anatase-phase TiO2 with 1 In substituted for Ti and 1 H inserted interstitially in a cell of 16 formula units, lowest arrangement found, stress-free, space group Pm | r2SCAN+rVV10 (remark: not checked against measurements) | min(a, b, c) 3.780 Å | second-largest lattice parameter 3.814 Å | length of the longest unit-cell vector 9.623 Å | Vf.u. 34.68 Å3 | maximum displacement from an ideal lattice site 0.44 Å
(Zn, Sb) co-doped anatase TiO2 (2 Zn_Ti + 4 Sb_Ti in 12 f.u.), lowest arrangement found, stress-free, space group Cc | r2SCAN+rVV10 (remark: not checked against measurements) | min(a, b, c) 3.841 Å | second-largest lattice parameter 3.850 Å | length of the longest unit-cell vector 9.780 Å | Vf.u. 36.16 Å3 | maximum displacement from an ideal lattice site 0.13 Å